DFT results

Calculations on a neutral oxygen vacancy (site 3 of 6) in monoclinic Gd₃LaO₆ (Pm) (cell size N_atoms = 30) with GGA-PBE yield a net spin moment of the cell of 63 μB and a largest spin moment on one atom of 6.769 μB.

With LDA, we obtain for a sulfur-on-chlorine substitution in cubic cesium hexachloroplatinate(IV) (Fm-3m) (1 out of 24) a net spin moment of the cell of 1 μB and a largest spin moment on one atom of 0.813 μB.

With GGA-PBEsol, we obtain for a carbon-on-nitrogen substitution (site 2 of 4) in rhombohedral AlB₅N₆ (R3) (1 out of 24) a net spin moment of the cell of 1 μB and a largest spin moment on one atom of 0.294 μB.

With GGA-PBE, we obtain for Si substituting for Sb (site 3 of 3) in Al6PAs2Sb3 (P3m1) (1 in 12) (remark: doubtful: the moment doesn't fit the electron count, so bands are partly filled on this k-mesh) a net spin moment of the cell of 0.556 μB and a largest spin moment on one atom of 0.028 μB.

Calculations on a neutral In vacancy in InGa3Se4 (P3m1) (under -1% of biaxial strain in the (0001) plane, 32-atom cell) with LDA (remark: doubtful: the moment doesn't fit the electron count, so bands are partly filled on this k-mesh) yield a net spin moment of the cell of 0.559 μB and a largest spin moment on one atom of 0.167 μB.

With PBE+D3(BJ), we obtain for neutral tellurium on the indium site in trigonal ordered In₀.₂₅Ga₀.₇₅Te₀.₂₅Se₀.₇₅ (P3m1) (32-atom supercell, -0.75% in-plane biaxial strain, (0001)-oriented in the ordered crystal's frame) (remark: doubtful) a net spin moment of the cell of 0.114 μB and a largest spin moment on one atom of 0.029 μB.

With PBE+U, we obtain for N substituting for O (next to 1 Ge) in Ni4TiGeO8 (F-43m) (12.5% N) (remark: not the ground state) a net spin moment of the cell of 7 μB and a largest spin moment on one atom of 1.786 μB.

Calculations on a rhenium-on-chromium substitution in hexagonal chromium disilicide (1 out of 9) with mBJ yield a net spin moment of the cell of 0.949 μB and a largest spin moment on one atom of 0.344 μB.

With LDA, we obtain for Al substituting for Ge (site 4 of 4) in Ge4SSe3 (Pm) (6.25% Al) a net spin moment of the cell of 0.997 μB and a largest spin moment on one atom of 0.133 μB.

With GGA-PBE, we obtain for a neutral nitrogen vacancy (site 5 of 6) in trigonal Al₂GaN₃ (P3m1) (cell size N_atoms = 48) (remark: doubtful) a net spin moment of the cell of 0.249 μB and a largest spin moment on one atom of 0.015 μB.

With BLYP, we obtain for a neutral germanium vacancy in orthorhombic CoGeMgO₄ (Imma) (cell size N_atoms = 28) (remark: doubtful) a net spin moment of the cell of 0.000 μB and a largest spin moment on one atom of 2.808 μB.

Calculations on a rhenium-on-molybdenum substitution (site 1 of 2) in hexagonal ordered W₀.₂₅Mo₀.₇₅S₂ (P-6m2) (11.1% Re substitution) with PBE+D3(BJ) (remark: doubtful) yield a net spin moment of the cell of 0.432 μB and a largest spin moment on one atom of 0.178 μB.

Calculations on a neutral gallium vacancy in cubic ordered GaAs₀.₂₅P₀.₇₅ (P-43m) (cell size N_atoms = 32) with LDA (remark: doubtful: the moment doesn't fit the electron count, so bands are partly filled on this k-mesh) yield a net spin moment of the cell of 1.77 μB and a largest spin moment on one atom of 0.312 μB.

With r²SCAN, we obtain for an aluminum-on-magnesium substitution (next to 1 S and 3 Te) in trigonal Mg₃S₂Te (P3m1) (1 out of 12) (remark: doubtful) a net spin moment of the cell of 0.222 μB and a largest spin moment on one atom of 0.025 μB.

With GGA-PBEsol, we obtain for a fluorine-on-oxygen substitution (site 2 of 4) in monoclinic ordered Cd₀.₅Zn₀.₅WO₄ (P2) (12.5% F substitution) a net spin moment of the cell of 0.959 μB and a largest spin moment on one atom of 0.553 μB.

With GGA-PBEsol, we obtain for a neutral silicon vacancy (site 1 of 3) in monoclinic ordered Ge₀.₇₅Si₀.₂₅ (Cm) (cell size N_atoms = 36) (remark: doubtful) a net spin moment of the cell of 0.221 μB and a largest spin moment on one atom of 0.020 μB.

Calculations on a neutral F interstitial in K3Ta2NbO9 (P4/mmm) (30-atom cell) with optB88-vdW yield a net spin moment of the cell of 1 μB and a largest spin moment on one atom of 0.466 μB.

Calculations on B substituting for Si in ZnSnSi2O7 (C2) (1 in 6) with r2SCAN+rVV10 yield a net spin moment of the cell of 1 μB and a largest spin moment on one atom of 0.348 μB.

With GGA-PBEsol, we obtain for a cobalt-on-gallium substitution in tetragonal ordered In₀.₅Ga₀.₅N (P-4m2) ((001)-oriented, in-plane biaxial strain of -2%, 1 of 8 sites doped) a net spin moment of the cell of 4.074 μB and a largest spin moment on one atom of 2.583 μB.

With GGA-PBE, we obtain for a mercury-on-lithium substitution in ferroelectric lithium metatantalate (R3c) (1 out of 8) a net spin moment of the cell of 0.997 μB and a largest spin moment on one atom of 0.400 μB.

Calculations on a neutral strontium vacancy in hexagonal CNa₂SSr₂ (P-6) (cell size N_atoms = 36) with GGA-PBEsol yield a net spin moment of the cell of 1.999 μB and a largest spin moment on one atom of 0.239 μB.

With mBJ, we obtain for a neutral aluminum vacancy in 2H-aluminum monophosphide (cell size N_atoms = 36) (remark: doubtful) a net spin moment of the cell of 3 μB.

With HSE06, we obtain for a copper-on-cobalt substitution in monoclinic cobaltous chloride (C2/m) (1 out of 12) (remark: doubtful) a net spin moment of the cell of 4 μB and a largest spin moment on one atom of 2.690 μB.

Calculations on an antimony-on-tellurium substitution in tetragonal SeTe₂Zn₃ (I-4m2) (1 out of 10) with GGA-PBEsol (remark: doubtful: the moment doesn't fit the electron count, so bands are partly filled on this k-mesh) yield a net spin moment of the cell of 0.540 μB and a largest spin moment on one atom of 0.052 μB.

With GGA-PBEsol, we obtain for an indium-on-tin substitution in rhombohedral barium hexafluorostannate (R-3) (1 out of 4) a net spin moment of the cell of 1 μB and a largest spin moment on one atom of 0.130 μB.

With GGA-PBE, we obtain for Pb substituting for Sb (site 2 of 2) in a sheet of Bi2Sb2SeSTe4 (1 in 4) (remark: doubtful) a net spin moment of the cell of 0.449 μB and a largest spin moment on one atom of 0.034 μB.

Calculations on a tin-on-boron substitution (site 1 of 2) in hexagonal boron nitride (P-6m2) (1 out of 18) with LDA yield a net spin moment of the cell of 0.999 μB and a largest spin moment on one atom of 0.227 μB.

With MS2, we obtain for a neutral gallium vacancy (next to 4 P) in tetragonal ordered GaP₀.₄As₀.₆ (I-4m2) (cell size N_atoms = 30) (remark: doubtful: the moment doesn't fit the electron count, so bands are partly filled on this k-mesh) a net spin moment of the cell of 2.53 μB and a largest spin moment on one atom of 0.180 μB.

Calculations on a bismuth-on-tellurium substitution (site 6 of 6) in trigonal ordered MoSe₀.₅Te₁.₅ (P3m1) (1 out of 18) with GGA-PBE (remark: doubtful) yield a net spin moment of the cell of 0.228 μB and a largest spin moment on one atom of 0.053 μB.

With GGA-PBE, we obtain for a neutral phosphorus vacancy in wurtzite indium monophosphide (P6₃mc) (cell size N_atoms = 36) (remark: doubtful) a net spin moment of the cell of 0.245 μB and a largest spin moment on one atom of 0.014 μB.

With r²SCAN, we obtain for a neutral lead vacancy in α-plumbic oxide (Pbcn) (cell size N_atoms = 24) a net spin moment of the cell of 4 μB and a largest spin moment on one atom of 0.872 μB.

Calculations on a germanium-on-nitrogen substitution in CuAu-ordered Al₀.₅Ga₀.₅N (P-4m2) (1 out of 16) with LDA yield a net spin moment of the cell of 0.969 μB and a largest spin moment on one atom of 0.267 μB.